Simulation summary

Compound & Case & Method & Remark & Initial-state ΔBE(O 1s), avg. of the 3 atoms bonded to 1 In + 3 Zn vs. avg. of all O [eV] \\
\hline
reduced-density amorphous InGaZnO$_{4}$ (ρ = 5.24 g cm⁻³) & 96 O atoms, pristine, quenched model 1 & r2SCAN & not checked against measurements; a learned potential made the glass & 0.27 \\